Computed values

At the DFT (r2SCAN) level, the (011) surface plane of Nd2Ni2In in Immm (no spin) shows a specific surface energy of 1.14 J/m².
At the r2SCAN+rVV10 level, RbAsS6 in Pmn21 shows a D_calc of 2.67 g/cm³ and an energy of cohesion of 3.15 eV atom⁻¹.
According to r2SCAN+rVV10, the (010) surface of KThCuPo3 in Cmcm (remark: may be polar) has a specific surface energy of 0.55 J/m².
At the r2SCAN+U+rVV10 level, Mn3H4As2O8 in P-3 shows a mean atomic volume of 12.0 Å³/atom.
At the DFT (r2SCAN) level, CsPd2Sb2 in C2/m shows a heat of formation of -0.57 eV atom⁻¹.
At the r2SCAN+D4 level, the (201) surface of BiGeSe2I in C2/m shows an ionisation energy of 5.36 eV.
According to DFT (r2SCAN), Co21Al2B6 in Fm-3m has a magnetization M of 0.90 μ_B/atom.
At the RPBE level, the (001) surface plane of Ni10Ge2BTe3 in Amm2 (slab: large) shows a RPBE adsorption energy of Cl of -0.79 eV, a RPBE-calculated adsorption energy E_ads for OH of -0.89 eV and a ΔE_Cl* − ΔE_OH* from RPBE of 0.09 eV.
At the hybrid DFT (HSE06) level, NaYBe13Se15 in P-6c2 shows a calculated smallest direct gap of 1.33 eV, a D_calc of 4.46 g/cm³ and an energy above the convex hull of competing phases of 524 meV/atom.
According to r2SCAN+U, Ni16Si7PoO32 in Cm (remark: the magnetic order is undecided) has a largest atom-resolved magnetic moment of 1.71 μB, a μ_0M_s of 0.00 T and a ferromagnetic stabilization energy relative to the lowest competing magnetic order of -5 meV per magnetic atom.
At the DFT (r2SCAN) level, Mg3Pd13Si2 in P4/mmm shows a calculated electronic band gap of 0.00 eV.
At the DFT (r2SCAN) level, the (100) surface plane of tau-Ta2Ni21B6 (no spin) shows a specific surface energy of 2.77 J/m².
According to DFT-PBEsol, Th2CuAu3 in P6/mmm has a mean atomic volume of 21.2 Å³/atom.
At the RPBE level, the (01-13) surface plane of Nd6O7Se2 in P-3m1 shows a RPBE adsorption energy of C of 4.15 eV.
At the DFT (r2SCAN) level, Mg3Pd20Si6 in F-43m shows a heat of formation of -0.58 eV atom⁻¹.
According to r2SCAN+U+rVV10, Li2Ni4O5 in P63mc has an incompressibility of 139 GPa.